First-principles data

Calculations on a (001)-oriented rock-salt MgO/BeO superlattice (4 and 2 cation planes in turn, stress-free, space group Pmn21, pseudocubic axes a ≤ b) with PBEsol (remark: the same calculation in r2SCAN+rVV10 missed its lab check; the rock-salt cell is probably only metastable) yield a soft phonon frequency for polarization along a of 359 1/cm, a soft-mode frequency along the b axis of 359 1/cm, a soft TO mode frequency for E ∥ c of 261 1/cm, a soft-mode share of the a-axis lattice permittivity of 0.29, a proportion of the ionic dielectric response along b arising from the soft phonon of 0.29 and a soft-mode fraction of the ionic dielectric constant along c of 0.10. With PBEsol, we obtain for oxygen-deficient Al-doped rutile TiO₂ (2 Ti-site Al and 1 O vacancy in 16 f.u.) (lowest arrangement found, (100) film at -1% biaxial strain, space group Cm, the ideal rutile cell's axes) (remark: the same calculation in r2SCAN+rVV10 missed its lab check; the rutile cell can't hold a distortion that may lower it; the cell is polar, so this may be a frozen ferroelectric's response; r2SCAN+rVV10 missed a lab check of how strain shifts anatase's soft mode; undoped rutile TiO2 comes out much too soft) a soft phonon frequency for polarization along a of 66 1/cm, a soft-mode frequency along the b axis of 66 1/cm, a soft TO mode frequency for E ∥ c of 28 1/cm, a soft-mode share of the a-axis lattice permittivity of 0.61, a proportion of the ionic dielectric response along b arising from the soft phonon of 0.56 and a soft-mode fraction of the ionic dielectric constant along c of 0.93. With PBEsol, we obtain for (Al, F) co-doped rutile TiO₂ with 1 Al replacing Ti and 1 F replacing O in 8 formula units (most stable configuration found, (101)-oriented film pseudomorphic on IrO₂, P1 symmetry, axes of the ideal rutile cell) (remark: the same calculation in r2SCAN+rVV10 missed its lab check; for one orientation of the dopants; r2SCAN+rVV10 missed a lab check of how strain shifts anatase's soft mode; undoped rutile TiO2 comes out much too soft) a soft phonon frequency for polarization along a of 95 1/cm, a soft-mode frequency along the b axis of 110 1/cm, a soft TO mode frequency for E ∥ c of 107 1/cm, a soft-mode share of the a-axis lattice permittivity of 0.15, a proportion of the ionic dielectric response along b arising from the soft phonon of 0.10 and a soft-mode fraction of the ionic dielectric constant along c of 0.64. With PBEsol, we obtain for the Ruddlesden–Popper (RP) compound Sr₂ZrO₄ ((001) film, +2% epitaxial strain, P42/ncm phase, ideal RP cell axes, a ≤ b) (remark: the same calculation in r2SCAN+rVV10 missed its lab check; r2SCAN+rVV10 missed a lab check of how strain shifts anatase's soft mode) a soft phonon frequency for polarization along a of 161 1/cm, a soft-mode frequency along the b axis of 161 1/cm, a soft TO mode frequency for E ∥ c of 165 1/cm, a soft-mode share of the a-axis lattice permittivity of 0.48, a proportion of the ionic dielectric response along b arising from the soft phonon of 0.48 and a soft-mode fraction of the ionic dielectric constant along c of 0.36. With PBEsol, we obtain for oxygen-deficient Lu-doped rutile TiO₂ (2 Ti-site Lu and 1 O vacancy in 16 f.u.) (minimum-energy configuration among those examined, no residual stress, sp. gr. P1, rutile parent-cell axes (a ≤ b)) (remark: the same calculation in r2SCAN+rVV10 missed its lab check; the rutile cell can't hold a distortion that may lower it; the cell is polar, so this may be a frozen ferroelectric's response; undoped rutile TiO2 comes out much too soft) a soft phonon frequency for polarization along a of 190 1/cm, a soft-mode frequency along the b axis of 190 1/cm, a soft TO mode frequency for E ∥ c of 51 1/cm, a soft-mode share of the a-axis lattice permittivity of 0.18, a proportion of the ionic dielectric response along b arising from the soft phonon of 0.15 and a soft-mode fraction of the ionic dielectric constant along c of 0.55. With r²SCAN+rVV10, we obtain for oxygen-deficient Al-doped rutile TiO₂ (2 Ti-site Al and 1 O vacancy in 8 f.u.) (most stable configuration found, (101)-oriented film pseudomorphic on SnO₂, P1 symmetry, axes of the ideal rutile cell) (remark: this method missed its lab check; the cell is polar, so this may be a frozen ferroelectric's response; r2SCAN+rVV10 missed a lab check of how strain shifts anatase's soft mode; undoped rutile TiO2 comes out much too soft) a soft phonon frequency for polarization along a of 106 1/cm, a soft-mode frequency along the b axis of 106 1/cm, a soft TO mode frequency for E ∥ c of 106 1/cm, a soft-mode share of the a-axis lattice permittivity of 0.19, a proportion of the ionic dielectric response along b arising from the soft phonon of 0.30 and a soft-mode fraction of the ionic dielectric constant along c of 0.64. With LDA, we obtain for TiO₂ in the rutile structure with Sn occupying 1 of the Ti sites in 8 formula units (P1 phase, (110) film epitaxially constrained to the IrO₂ lattice, ideal rutile frame with a ≤ b) (remark: the same calculation in r2SCAN+rVV10 missed its lab check; the cell is polar, so this may be a frozen ferroelectric's response; r2SCAN+rVV10 missed a lab check of how strain shifts anatase's soft mode; undoped rutile TiO2 comes out much too soft) a soft phonon frequency for polarization along a of 34 1/cm, a soft-mode frequency along the b axis of 34 1/cm, a soft TO mode frequency for E ∥ c of 34 1/cm, a soft-mode share of the a-axis lattice permittivity of 0.53, a proportion of the ionic dielectric response along b arising from the soft phonon of 0.54 and a soft-mode fraction of the ionic dielectric constant along c of 0.11. Calculations on SrHfO₃ with the perovskite structure ((110) thin film at a biaxial misfit strain of +2%, Pnma symmetry, a ≤ b in pseudocubic notation) with PBEsol (remark: the same calculation in r2SCAN+rVV10 missed its lab check; r2SCAN+rVV10 missed a lab check of how strain shifts anatase's soft mode) yield a soft phonon frequency for polarization along a of 206 1/cm, a soft-mode frequency along the b axis of 206 1/cm, a soft TO mode frequency for E ∥ c of 116 1/cm, a soft-mode share of the a-axis lattice permittivity of 0.15, a proportion of the ionic dielectric response along b arising from the soft phonon of 0.15 and a soft-mode fraction of the ionic dielectric constant along c of 0.30. Calculations on oxygen-deficient Lu-doped rutile TiO₂ (2 Ti-site Lu and 1 O vacancy in 12 f.u.) (lowest-energy configuration found, zero stress, space group Pm, axes of the ideal rutile cell with a ≤ b) with r²SCAN+rVV10 (remark: this method missed its lab check; the rutile cell can't hold a distortion that may lower it; the cell is polar, so this may be a frozen ferroelectric's response; undoped rutile TiO2 comes out much too soft) yield a soft phonon frequency for polarization along a of 266 1/cm, a soft-mode frequency along the b axis of 266 1/cm, a soft TO mode frequency for E ∥ c of 208 1/cm, a soft-mode share of the a-axis lattice permittivity of 0.11, a proportion of the ionic dielectric response along b arising from the soft phonon of 0.11 and a soft-mode fraction of the ionic dielectric constant along c of 0.26. With r²SCAN+rVV10, we obtain for the anatase polymorph of TiO₂ with 1 La and 1 Ta incorporated substitutionally at Ti sites for every 8 formula units (space group P1, fully optimized lattice, most stable atomic arrangement found, axes referred to ideal anatase with a ≤ b) (remark: this method missed its lab check; the cell is polar, so this may be a frozen ferroelectric's response) a soft phonon frequency for polarization along a of 137 1/cm, a soft-mode frequency along the b axis of 97 1/cm, a soft TO mode frequency for E ∥ c of 352 1/cm, a soft-mode share of the a-axis lattice permittivity of 0.13, a proportion of the ionic dielectric response along b arising from the soft phonon of 0.26 and a soft-mode fraction of the ionic dielectric constant along c of 0.24. Calculations on oxygen-deficient Al-doped rutile TiO₂ (2 Ti-site Al and 1 O vacancy in 8 f.u.) ((001) epilayer, -1% biaxial strain, most stable atomic arrangement identified, sp. gr. Cm, ideal rutile crystal axes chosen so that a ≤ b) with r²SCAN+rVV10 (remark: this method missed its lab check; r2SCAN+rVV10 missed a lab check of how strain shifts anatase's soft mode; undoped rutile TiO2 comes out much too soft) yield a soft phonon frequency for polarization along a of 278 1/cm, a soft-mode frequency along the b axis of 278 1/cm, a soft TO mode frequency for E ∥ c of 126 1/cm, a soft-mode share of the a-axis lattice permittivity of 0.14, a proportion of the ionic dielectric response along b arising from the soft phonon of 0.14 and a soft-mode fraction of the ionic dielectric constant along c of 0.14. Calculations on the rutile modification of TiO₂ ((100) film strained 25% of the way to the lattice of MoO2, space group Pnnm, the ideal rutile cell's axes) with r²SCAN+rVV10 (remark: this method missed its lab check; r2SCAN+rVV10 missed a lab check of how strain shifts anatase's soft mode; undoped rutile TiO2 comes out much too soft) yield a soft phonon frequency for polarization along a of 123 1/cm, a soft-mode frequency along the b axis of 110 1/cm, a soft TO mode frequency for E ∥ c of 132 1/cm, a soft-mode share of the a-axis lattice permittivity of 0.98, a proportion of the ionic dielectric response along b arising from the soft phonon of 0.99 and a soft-mode fraction of the ionic dielectric constant along c of 1. With PBEsol, we obtain for rock-salt MgO with 1 Be for Mg in 16 formula units ((111) film clamped to the lattice of TiN, space group Cm, pseudocubic axes a ≤ b ≤ c) (remark: the same calculation in r2SCAN+rVV10 missed its lab check; r2SCAN+rVV10 missed a lab check of how strain shifts anatase's soft mode) a soft phonon frequency for polarization along a of 372 1/cm, a soft-mode frequency along the b axis of 372 1/cm, a soft TO mode frequency for E ∥ c of 372 1/cm, a soft-mode share of the a-axis lattice permittivity of 0.14, a proportion of the ionic dielectric response along b arising from the soft phonon of 0.14 and a soft-mode fraction of the ionic dielectric constant along c of 0.14. With LDA, we obtain for rutile TiO2 with 2 Sc for Ti and 1 O vacancy in 8 formula units (lowest arrangement found, (001) film at +2% biaxial strain, space group Imm2, the ideal rutile cell's axes a ≤ b) (remark: the same calculation in r2SCAN+rVV10 missed its lab check; r2SCAN+rVV10 missed a lab check of how strain shifts anatase's soft mode; undoped rutile TiO2 comes out much too soft) a soft phonon frequency for polarization along a of 209 1/cm, a soft-mode frequency along the b axis of 209 1/cm, a soft TO mode frequency for E ∥ c of 278 1/cm, a soft-mode share of the a-axis lattice permittivity of 0.59, a proportion of the ionic dielectric response along b arising from the soft phonon of 0.59 and a soft-mode fraction of the ionic dielectric constant along c of 0.53. Calculations on perovskite (SrTiO₃)_8 containing 4 substitutional Ba at Sr positions (one quasi-random cell, (001) film at 0% biaxial strain, space group Cc, pseudocubic axes a ≤ b) with PBEsol (remark: the same calculation in r2SCAN+rVV10 missed its lab check; for one orientation of the dopants; the cell is polar, so this may be a frozen ferroelectric's response; r2SCAN+rVV10 missed a lab check of how strain shifts anatase's soft mode; omits the quantum motion that keeps real SrTiO3 non-polar) yield a soft phonon frequency for polarization along a of 133 1/cm, a soft-mode frequency along the b axis of 133 1/cm, a soft TO mode frequency for E ∥ c of 91 1/cm, a soft-mode share of the a-axis lattice permittivity of 0.29, a proportion of the ionic dielectric response along b arising from the soft phonon of 0.29 and a soft-mode fraction of the ionic dielectric constant along c of 0.16. Calculations on a periodic (100) heterostructure of rutile-structured TiO₂ and SnO₂ (5 cation planes alternating with 1, zero external stress, symmetry P2/m, a, b, c directions of undistorted rutile) with LDA (remark: the same calculation in r2SCAN+rVV10 missed its lab check; the rutile cell can't hold a distortion that may lower it; functionals disagree on whether it's polar; undoped rutile TiO2 comes out much too soft) yield a soft phonon frequency for polarization along a of 184 1/cm, a soft-mode frequency along the b axis of 157 1/cm, a soft TO mode frequency for E ∥ c of 51 1/cm, a soft-mode share of the a-axis lattice permittivity of 0.20, a proportion of the ionic dielectric response along b arising from the soft phonon of 0.56 and a soft-mode fraction of the ionic dielectric constant along c of 0.65.